{"formula": "Ga4Pt5Sr2", "sg": "Fmmm, no. 69", "xc": "r2SCAN", "formation energy [eV per atom]": -0.92}
{"formula": "CuGa3Pd4Sr2", "sg": "P-4m2, no. 115", "xc": "r2SCAN", "formation energy [eV per atom]": -0.66}
{"formula": "CaTiO3", "sg": "R-3", "xc": "r2SCAN", "formation energy [eV per atom]": -3.40, "experiment": "CaTiO3 (Pnma): formation enthalpy = -1660.6 kJ/mol, or -3.4422 eV/atom (298 K)"}
{"formula": "K2MoO2(P2O7)", "sg": "C2/c", "xc": "r2SCAN", "formation energy [eV per atom]": -2.38}
{"formula": "AlSc6Zr", "sg": "Cmmm, no. 65", "xc": "r2SCAN", "formation energy [eV per atom]": -0.05}
{"formula": "TlCdSbCl6", "sg": "P312", "xc": "r2SCAN+rVV10", "formation energy [eV per atom]": -1.20}
{"formula": "Ag5Al7", "sg": "Pmm2, no. 25", "xc": "r2SCAN", "formation energy [eV per atom]": 0.00}
{"formula": "Au5Ge2Sn2", "sg": "C2/m, no. 12", "xc": "r2SCAN", "formation energy [eV per atom]": 0.03}